At the r2SCAN+rVV10 level, HF adsorbed at 4.1 nm⁻² on fluorinated bixbyite Y2O3(111) bearing 3.1 bridge-bonded F per nm² (1.94 nm² cell) (remark: a rebuilt layer, which a real surface needn't reach) shows a mean Bader charge (added H bonded to 1 O) of 0.57 e and a mean H-O bond length (added H bonded to 1 O) of 0.963 Å.
According to r2SCAN+rVV10, the TiO2-terminated (001) surface of tetragonal SrTiO3, bare before adsorbing 5.0 HCl per nm² (1.21 nm² cell) (remark: a rebuilt layer, which a real surface needn't reach) has a mean Bader charge (added Cl bonded to 1 Ti) of -0.63 e and a mean Cl-Ti bond length (added Cl bonded to 1 Ti) of 2.314 Å.
According to r2SCAN+rVV10, HBr/SnO2(110) (rutile, 3.1 molecules nm⁻² adsorbed on the clean surface) (1.29 nm² cell) (remark: sensitive to the slab's thickness) has a mean Bader charge (added Br bonded to 1 Sn) of -0.54 e and a mean Br-Sn bond length (added Br bonded to 1 Sn) of 2.559 Å.
According to r2SCAN+rVV10, the (0001) surface of β-Si3N4 bearing 6.0 OH and 6.0 NH per nm², after 0.7 OH per nm² were replaced by Br (1.50 nm² cell) (remark: the starting surface has a lower form) has a mean Bader charge (added Br bonded to 1 Si) of -0.72 e and a mean Br-Si bond length (added Br bonded to 1 Si) of 2.250 Å.
According to r2SCAN+rVV10, O/H:Ge(100)-(2×1) (one H on every dimer atom, 0.8 O nm⁻²) (1.28 nm² cell) has a mean Bader charge (added O bonded to 1 Ge and 1 H) of -1.19 e, a mean O-Ge bond length (added O bonded to 1 Ge and 1 H) of 1.799 Å and a mean O-H bond length (added O bonded to 1 Ge and 1 H) of 0.963 Å.
At the r2SCAN+rVV10 level, initially bare Rh(111), after adsorbing 12.1 F per nm² (0.75 nm² cell) (remark: a rebuilt layer, which a real surface needn't reach; r2SCAN+rVV10's magnetism here may be an artefact) shows a mean Bader charge (added F bonded to 2 Rh) of -0.58 e and a mean F-Rh bond length (added F bonded to 2 Rh) of 2.059 Å.
According to r2SCAN+rVV10, GaN(0001) (0.75 ML NH2 and 0.25 ML NH3 filling the Ga top sites) + 5.7 HF adsorbed per nm² (1.05 nm² cell) (remark: the polar slab has an unscreened field) has a mean Bader charge (added H bonded to 1 N) of 0.43 e and a mean H-N bond length (added H bonded to 1 N) of 1.027 Å.
At the r2SCAN+rVV10 level, initially bare Pd(111), after adsorbing 3.8 O per nm² (0.79 nm² cell) (remark: its electronic state is in doubt; r2SCAN+rVV10's magnetism here may be an artefact) shows a mean Bader charge (added O bonded to 3 Pd, in an fcc hollow) of -0.74 e and a mean O-Pd bond length (added O bonded to 3 Pd, in an fcc hollow) of 1.978 Å.